DFT results

| Crystal | Space group | Method | Result |
|---|---|---|---|
| MgAl8 | I4/mmm | DFT (r2SCAN) | electrons per atom (filled shells, Al 3p) 2.2; band centre from the Fermi level (filled shells, Al 3p) -4.27 eV |
| Ce2Re2Si2C | C2/m | DFT (r2SCAN) | electrons per atom (filled shells, Si 3p) 2.8; band centre from the Fermi level (filled shells, Si 3p) -3.20 eV; electrons per atom (filled shells, C 2p) 3.0; band centre from the Fermi level (filled shells, C 2p) -3.95 eV |
| PtGe13Si17P | P1 | DFT (r2SCAN) | electrons per atom (filled shells, Si 3p) 2.7; band centre from the Fermi level (filled shells, Si 3p) -4.13 eV; electrons per atom (filled shells, P 3p) 3.6; band centre from the Fermi level (filled shells, P 3p) -4.59 eV |
| SrBiSb | Cmcm | r2SCAN+rVV10 | electrons per atom (filled shells, Bi 6s) 1.9; band centre from the Fermi level (filled shells, Bi 6s) -10.58 eV; electrons per atom (filled shells, Bi 6p) 3.6; band centre from the Fermi level (filled shells, Bi 6p) -2.10 eV; electrons per atom (filled shells, Sb 5s) 1.8; band centre from the Fermi level (filled shells, Sb 5s) -9.40 eV |
| Ba2HfF8 | Pnma | DFT (r2SCAN) | electrons per atom (filled shells, Ba 5p) 5.9; band centre from the valence band top (filled shells, Ba 5p) -8.41 eV; electrons per atom (filled shells, Hf 5d) 1.4; band centre from the valence band top (filled shells, Hf 5d) -2.71 eV; electrons per atom (filled shells, F 2p) 5.7; band centre from the valence band top (filled shells, F 2p) -1.43 eV |
| TlAgVI6 | C2 | r2SCAN+U+rVV10 | electrons per atom (filled shells, Tl 6s) 1.9; band centre from the valence band top (filled shells, Tl 6s) -4.42 eV; electrons per atom (filled shells, Tl 6p) 1.0; electrons per atom (filled shells, Ag 4d) 9.7; band centre from the valence band top (filled shells, Ag 4d) -3.68 eV; electrons per atom (filled shells, V 3d) 3.6 |
| LaNiPdGa | P-6m2 | DFT (r2SCAN) | electrons per atom (filled shells, Pd 4d) 9.2; band centre from the Fermi level (filled shells, Pd 4d) -3.63 eV; electrons per atom (filled shells, Ga 4s) 1.2; band centre from the Fermi level (filled shells, Ga 4s) -6.98 eV; electrons per atom (filled shells, Ga 4p) 2.3; band centre from the Fermi level (filled shells, Ga 4p) -2.82 eV |
| NaPd2PtSi2 | Imm2 | DFT (r2SCAN) | electrons per atom (filled shells, Pd 4d) 9.3; band centre from the Fermi level (filled shells, Pd 4d) -3.91 eV; electrons per atom (filled shells, Pt 5d) 9.1; band centre from the Fermi level (filled shells, Pt 5d) -4.03 eV; electrons per atom (filled shells, Si 3p) 2.9; band centre from the Fermi level (filled shells, Si 3p) -4.46 eV |
| Ba2Au3SnSb4 | P-4m2 | r2SCAN+rVV10 | electrons per atom (filled shells, Ba 5p) 6.0; band centre from the Fermi level (filled shells, Ba 5p) -14.27 eV; electrons per atom (filled shells, Au 5d) 9.7; band centre from the Fermi level (filled shells, Au 5d) -4.91 eV; electrons per atom (filled shells, Sn 5s) 1.6; band centre from the Fermi level (filled shells, Sn 5s) -7.43 eV |
| La6InBi | P4/mmm | DFT (r2SCAN) | electrons per atom (filled shells, In 5p) 2.2; band centre from the Fermi level (filled shells, In 5p) -1.19 eV; electrons per atom (filled shells, Bi 6s) 1.6; band centre from the Fermi level (filled shells, Bi 6s) -11.04 eV; electrons per atom (filled shells, Bi 6p) 3.5; band centre from the Fermi level (filled shells, Bi 6p) -2.77 eV |
| Ca2Ir2Ge | C2/c | DFT (r2SCAN) | electrons per atom (filled shells, Ir 5d) 8.4; band centre from the Fermi level (filled shells, Ir 5d) -2.60 eV; electrons per atom (filled shells, Ge 4s) 1.6; band centre from the Fermi level (filled shells, Ge 4s) -9.14 eV; electrons per atom (filled shells, Ge 4p) 3.1; band centre from the Fermi level (filled shells, Ge 4p) -3.62 eV |
| Rb2PH | Pnma | r2SCAN+rVV10 | electrons per atom (filled shells, Rb 4p) 6.0; band centre from the valence band top (filled shells, Rb 4p) -11.59 eV; electrons per atom (filled shells, P 3p) 4.5; band centre from the valence band top (filled shells, P 3p) -0.89 eV; electrons per atom (filled shells, H 1s) 1.1; band centre from the valence band top (filled shells, H 1s) -6.62 eV |
| Tl3HgZn2F9 | P-3m1 | DFT (r2SCAN) | electrons per atom (filled shells, Tl 6s) 1.9; band centre from the valence band top (filled shells, Tl 6s) -1.88 eV; electrons per atom (filled shells, Tl 6p) 0.5; band centre from the valence band top (filled shells, Tl 6p) -3.05 eV; electrons per atom (filled shells, Hg 5d) 9.9; band centre from the valence band top (filled shells, Hg 5d) -4.22 eV |
| La2NiCu3Ga4 | P-4m2 | DFT (r2SCAN) | electrons per atom (filled shells, Cu 3d) 9.7; band centre from the Fermi level (filled shells, Cu 3d) -3.33 eV; electrons per atom (filled shells, Ga 4s) 1.2; band centre from the Fermi level (filled shells, Ga 4s) -6.37 eV; electrons per atom (filled shells, Ga 4p) 2.4; band centre from the Fermi level (filled shells, Ga 4p) -2.54 eV |
| YRuPdSi2 | I-4m2 | DFT (r2SCAN) | electrons per atom (filled shells, Si 3p) 2.8; band centre from the Fermi level (filled shells, Si 3p) -3.94 eV |
| C12H8Cl3NO2S | P-1 | r2SCAN+rVV10 | electrons per atom (filled shells, N 2p) 3.8; band centre from the valence band top (filled shells, N 2p) -5.62 eV; electrons per atom (filled shells, S 3p) 1.5; band centre from the valence band top (filled shells, S 3p) -7.81 eV; electrons per atom (filled shells, Cl 3p) 5.1; band centre from the valence band top (filled shells, Cl 3p) -3.24 eV |
| Ta3Ni5Sb5 | C2 | DFT (r2SCAN) | electrons per atom (filled shells, Sb 5p) 3.6; band centre from the valence band top (filled shells, Sb 5p) -3.36 eV |
| Sr2ZrPd3Sb4 | P-4m2 | DFT (r2SCAN) | electrons per atom (filled shells, Sb 5p) 3.8; band centre from the Fermi level (filled shells, Sb 5p) -3.40 eV |
| Ca2PdPt3Sn4 | P-4m2 | DFT (r2SCAN) | electrons per atom (filled shells, Pd 4d) 9.4; band centre from the Fermi level (filled shells, Pd 4d) -3.28 eV; electrons per atom (filled shells, Pt 5d) 9.1; band centre from the Fermi level (filled shells, Pt 5d) -3.61 eV; electrons per atom (filled shells, Sn 5s) 1.5; band centre from the Fermi level (filled shells, Sn 5s) -7.86 eV |
| KNdW2O8 | C2/m | DFT (r2SCAN) | electrons per atom (filled shells, K 3p) 6.0; band centre from the valence band top (filled shells, K 3p) -10.99 eV; electrons per atom (filled shells, Nd 5d) 1.1; band centre from the valence band top (filled shells, Nd 5d) -2.85 eV; electrons per atom (filled shells, W 5d) 3.1; band centre from the valence band top (filled shells, W 5d) -3.82 eV |
| Sm3Si2O8Cl | Pnma | DFT (r2SCAN) | electrons per atom (filled shells, Cl 3p) 5.4; band centre from the valence band top (filled shells, Cl 3p) -2.38 eV |
| AcMg2H7 | P41212 | DFT (r2SCAN) | electrons per atom (filled shells, Ac 6d) 2.1; band centre from the valence band top (filled shells, Ac 6d) -2.58 eV; electrons per atom (filled shells, Ac 5f) 0.6; band centre from the valence band top (filled shells, Ac 5f) -1.65 eV; electrons per atom (filled shells, H 1s) 1.4; band centre from the valence band top (filled shells, H 1s) -2.37 eV |
| La2RhPd2 | Amm2 | DFT (r2SCAN) | electrons per atom (filled shells, La 5d) 2.0; band centre from the Fermi level (filled shells, La 5d) -2.49 eV; electrons per atom (filled shells, La 4f) 0.2; band centre from the Fermi level (filled shells, La 4f) -2.10 eV; electrons per atom (filled shells, Rh 4d) 8.4; band centre from the Fermi level (filled shells, Rh 4d) -2.21 eV |
| LaGaGe2 | P4/mmm | DFT (r2SCAN) | electrons per atom (filled shells, La 5d) 2.5; band centre from the Fermi level (filled shells, La 5d) -3.04 eV; electrons per atom (filled shells, La 4f) 0.2; band centre from the Fermi level (filled shells, La 4f) -1.42 eV; electrons per atom (filled shells, Ga 4s) 1.3; band centre from the Fermi level (filled shells, Ga 4s) -5.49 eV |
| Mg14CoFeO16 | P4/mmm | r2SCAN+U | electrons per atom (filled shells, Co 3d) 7.2; band centre from the valence band top (filled shells, Co 3d) -3.45 eV; electrons per atom (filled shells, Fe 3d) 6.2; band centre from the valence band top (filled shells, Fe 3d) -3.36 eV; electrons per atom (filled shells, O 2p) 5.5; band centre from the valence band top (filled shells, O 2p) -3.87 eV |
| LiAg2AsS4 | I-42m | DFT (r2SCAN) | electrons per atom (filled shells, Ag 4d) 9.8; band centre from the valence band top (filled shells, Ag 4d) -3.10 eV; electrons per atom (filled shells, As 4s) 1.4; band centre from the valence band top (filled shells, As 4s) -13.28 eV; electrons per atom (filled shells, As 4p) 2.7; electrons per atom (filled shells, S 3p) 4.8 |
| La4NiRh | P21/m | DFT (r2SCAN) | electrons per atom (filled shells, La 5d) 2.2; band centre from the Fermi level (filled shells, La 5d) -1.58 eV; electrons per atom (filled shells, La 4f) 0.2; band centre from the Fermi level (filled shells, La 4f) -1.57 eV; electrons per atom (filled shells, Ni 3d) 8.8; band centre from the Fermi level (filled shells, Ni 3d) -1.98 eV |
| URh2Si2 | I4/mmm | DFT (r2SCAN) | electrons per atom (filled shells, Si 3p) 2.6; band centre from the Fermi level (filled shells, Si 3p) -4.06 eV |
| Cs3KHg2Cl8 | P-3m1 | r2SCAN+rVV10 | electrons per atom (filled shells, Cl 3p) 5.7; band centre from the valence band top (filled shells, Cl 3p) -1.03 eV |
| K2Cd3Ge2S8 | C2 | r2SCAN+rVV10 | electrons per atom (filled shells, K 3p) 6.0; band centre from the valence band top (filled shells, K 3p) -12.47 eV; electrons per atom (filled shells, Cd 4d) 10; band centre from the valence band top (filled shells, Cd 4d) -7.78 eV; electrons per atom (filled shells, Ge 4s) 1.2; band centre from the valence band top (filled shells, Ge 4s) -9.92 eV |
| Ba2RhNbO6 | Fm-3m | DFT (r2SCAN) | electrons per atom (filled shells, Ba 5p) 5.9; band centre from the valence band top (filled shells, Ba 5p) -11.44 eV; electrons per atom (filled shells, Rh 4d) 7.2; band centre from the valence band top (filled shells, Rh 4d) -2.59 eV; electrons per atom (filled shells, Nb 4d) 2.7; band centre from the valence band top (filled shells, Nb 4d) -4.73 eV |
| Sr2Ni2In | Immm | DFT (r2SCAN) | electrons per atom (filled shells, Ni 3d) 9.0; band centre from the Fermi level (filled shells, Ni 3d) -1.42 eV; electrons per atom (filled shells, In 5s) 1.6; band centre from the Fermi level (filled shells, In 5s) -5.68 eV; electrons per atom (filled shells, In 5p) 2.9; band centre from the Fermi level (filled shells, In 5p) -2.03 eV |